InGaZnO4 (amorphous, bare surface), surface In atom (bonded to 4 O, and to O of the adsorbate; 1.2 Å below the adsorbate-free surface's top heavy atom) beside reacted hexafluoroacetylacetone (enol) (split into C5HF6O2 (on In and Zn) and H (on O)), coverage = 0.86/nm2 by PBEsol ΔSCF on r2SCAN+rVV10 geometries (remark: its lab check passed, but had no case like this; one small patch, and a learned potential made the glass; its calibration, in a metal, may not carry over; other products may be lower) -> In 3d5/2 core-level binding energy (CLBE, from the surface's pre-adsorption vacuum level, aligned to one measured peak) 450.74 eV